DFT results

Task: estimate the DD-PBE0 on HSE06 geometries result for a Be substitutional on C (Be_C) in 4H-SiC (4H polytype, charge +3, spin 1/2, on the quasi-cubic site of C, about C1 symmetry, nucleus: Si with 4 C at 1.87 to 1.89 Å, 3.07 Å from the atom with the most spin) (remark: the isotropic part lacks core polarization).
Answer: isotropic HFCC of ²⁹Si -33.9 MHz and ²⁹Si anisotropic hyperfine parameter b (with A∥ = a + 2b) -0.86 MHz

Q: What does HSE06 give for a substitutional Au impurity adjacent to a substitutional Sb impurity (Au_Si–Sb_Si) in diamond cubic Si (charge -1, spin 1/2, about Cs symmetry, nucleus: Si with 4 Si at 2.34 to 2.36 Å, 5.82 Å from the atom with the most spin, mean of 2 alike) (remark: the isotropic part lacks core polarization)?
A: The isotropic HFCC of ²⁹Si is -11.0 MHz and the ²⁹Si anisotropic hyperfine parameter b (with A∥ = a + 2b) is -1.91 MHz.